InGaAlAs3 (space group P3m1), (11-20) surface, 4.1 Å film by PBEsol => surface energy 0.54 J/m²
InLa3Ge (space group Fmmm), (110)-oriented surface, d_slab = 8.7 Å by HISS (remark: doubtful: it includes the strain energy of another functional's geometry) => surface energy 1.09 J/m²
GaAlSb2 (space group Pca21), (110) surface, 10.6 Å film by PET-OMat-S (machine-learned potential) => surface energy 0.58 J/m²
rutile TiO2, (001)-oriented surface, d_slab = 4.4 Å by rigid-ion Morse (force field) => surface energy 2.40 J/m² [expt.: TiO2 (rutile, P42/mnm): mean surface energy 2.2 J/m² (calorimetry)]
MgMnCu2S4 (space group I-42m), (100) surface, 10.6 Å film by PBEsol => surface energy 0.79 J/m²
TiNiZnIn (space group F-43m), (110) surface, 8.7 Å film by PBEsol => surface energy 1.30 J/m²
InZrTe (space group I4/mmm), (100)-oriented surface, d_slab = 4.0 Å by r²SCAN+SOC (remark: doubtful: it includes the strain energy of another functional's geometry) => surface energy 0.83 J/m²
InBa2 (space group Pnma), (010)-oriented surface, d_slab = 5.8 Å by r²SCAN => surface energy 0.34 J/m²
Ni3Ta (space group R-3m), (0001)-oriented surface, d_slab = 6.4 Å by SCAN+rVV10 (remark: doubtful: it includes the strain energy of another functional's geometry) => surface energy 2.67 J/m²
Pb3S2Se (space group C2/c), (010) surface, 12.7 Å film by LDA (remark: doubtful: it includes the strain energy of another functional's geometry) => surface energy 0.58 J/m²
Al4GaP2Sb3 (space group Cm), (010)-oriented surface, d_slab = 6.2 Å by HSE06 => surface energy 0.70 J/m²
TmCrO4 (space group I41/amd), (110) surface, 5.0 Å film by PET-OMat-S (machine-learned potential) => surface energy 0.63 J/m²